Simulation summary

crystal & case & method & remark & quadrupole coupling C_Q of ⁷¹Ga [MHz] \\
\hline
amorphous InGaZnO4 (cooled at 270 K/ps) & Ga atom (bonded to 4 O; 2.85 Å from the defect) at an O vacancy holding two H (charge +2; as one H on metal and a hydroxyl; the missing O was bonded to 2 Ga and 1 Zn; nearest metals Ga at 1.8 Å, Zn at 1.9 Å, Ga at 2.4 Å, In at 2.8 Å and Zn at 3.6 Å) & LAK on r²SCAN geometries & such values missed their lab check; a learned potential made the glass; includes a lasting rearrangement of the glass & 14.7 \\